Task: estimate the DD-PBE0 on HSE06 geometries result for In_Hf-Nb_Hf in monoclinic HfO2 (P21/c) (charge -1, spin 1/2, about C1 symmetry, nucleus: In with 7 O at 2.12 to 2.39 Å, part of the defect, 3.84 Å from the atom with the most spin).
Answer: ¹¹⁵In nuclear quadrupole coupling constant -70.7 MHz and local spin population from Voronoi analysis 0.004 electrons

Task: estimate the HSE06 hybrid DFT result for Zn on In's site next to interstitial F in bixbyite In2O3 (Ia-3) (charge -1, spin 1/2, on the In site with 6 O at a mean 2.18 Å, about C1 symmetry, nucleus: In with 1 F at 2.15 Å and 6 O at 2.15 to 2.28 Å, 2.2 Å from the atom with the most spin).
Answer: ¹¹⁵In nuclear quadrupole coupling constant -100 MHz, electric field gradient asymmetry parameter 0.87, local spin population from Voronoi analysis -0.004 electrons, PAW-sphere s spin population of the atom -0.003 electrons and site-projected net spin of p character (PAW sphere) -0.004 electrons

Q: What does HSE06 hybrid DFT give for Tc on Ga's site in InGaZnO4 (P2/m) (Ga and Zn ordered in rows, charge 0, spin 2, about Cs symmetry, nucleus: In with 6 O at 2.15 to 2.29 Å, 3.77 Å from the atom with the most spin)?
A: The ¹¹⁵In nuclear quadrupole coupling constant is 224 MHz, the electric field gradient asymmetry parameter is 0.52, the local spin population from Voronoi analysis is 0.003 electrons, the PAW-sphere s spin population of the atom is 0.001 electrons, the site-projected net spin of p character (PAW sphere) is 0.001 electrons and the Nd↑ − Nd↓ in the atom's PAW sphere is 0.001 electrons.

Q: What does HSE06 hybrid DFT give for In on Sn's site next to In on Sn's site in rutile SnO2 (P42/mnm) (charge 0, spin 1, about Cs symmetry, nucleus: In with 6 O at 2.07 to 2.30 Å, part of the defect, 2.25 Å from the atom with the most spin)?
A: The ¹¹⁵In nuclear quadrupole coupling constant is 214 MHz, the electric field gradient asymmetry parameter is 0.14, the local spin population from Voronoi analysis is -0.009 electrons, the PAW-sphere s spin population of the atom is -0.005 electrons, the site-projected net spin of p character (PAW sphere) is -0.008 electrons and the Nd↑ − Nd↓ in the atom's PAW sphere is -0.002 electrons.